Computed values

Compound	Space group	System	Functional	Remark	Result
AuReNb₆	#200	(100) facet	r²SCAN	on the Nb side of (100), with the saddle 0.65 eV below the gas	dissociative adsorption barrier of gas-phase H₂O (r2SCAN) 0.00 eV
ZrScN₂	#166	(101̄4) facet	r²SCAN	on (10−14), with the saddle 0.51 eV below the gas	dissociative adsorption barrier of gas-phase H₂O (r2SCAN) 0.00 eV
Al₂Ga₂Mn₃	#123	(001) facet	r²SCAN	on (001), next to Ga	dissociative adsorption barrier of gas-phase H₂O (r2SCAN) 0.30 eV; r2SCAN H₂O* dissociation barrier 0.66 eV; r2SCAN saddle-point energy for H₂O dissociation 0.299 eV; H₂O dissociated-state energy with the fragments next to each other (r2SCAN meta-GGA) -0.87 eV
Ga₃Ti₇Hf₃Sb₃	#189	(0001) facet	r²SCAN	on the Ti side of (0001), with the saddle 0.77 eV below the gas	dissociative adsorption barrier of gas-phase H₂O (r2SCAN) 0.00 eV
C14 Ni₃Ta₂Si	-	(0001) facet	r²SCAN	on the Ta side of (0001), with the saddle 0.61 eV below the gas	dissociative adsorption barrier of gas-phase H₂O (r2SCAN) 0.00 eV
Ga₂RuNp	#11	(120) facet	r²SCAN	on (120), with the saddle 0.34 eV below the gas	dissociative adsorption barrier of gas-phase H₂O (r2SCAN) 0.00 eV
Zr₅Y	#189	(101̄0) facet	r²SCAN	on the Zr side of (10−10), with the saddle 0.73 eV below the gas	dissociative adsorption barrier of gas-phase H₂O (r2SCAN) 0.00 eV
Ru₃Ta₂Ce	#123	(001) facet	r²SCAN	on (001), with the saddle 0.68 eV below the gas	dissociative adsorption barrier of gas-phase H₂O (r2SCAN) 0.00 eV